Calculated properties

Task: estimate the RPBE//rev-vdW-DF2 result for the reaction Mo((CH3)3CN)2(N(CH3)2)(NH2)* → Mo((CH3)3CN)2(N(CH3)2)(NH)* + H* on Mo/N-terminated β-Mo2N(001) (remark: this method puts whole depositions too far uphill; the program warned about an electronic state).
Answer: surface reaction energy ΔE, each adsorbate in its own cell 0.38 eV

Task: estimate the r2SCAN+rVV10//rev-vdW-DF2 result for the reaction Al(iPr-amd)(CH3)* → Al(CH3)* + iPr-amd* on Cu(111) (iPr-amd: N,N'-diisopropylacetamidinate) (remark: this method puts whole depositions too far uphill).
Answer: surface reaction energy ΔE, each adsorbate in its own cell 0.95 eV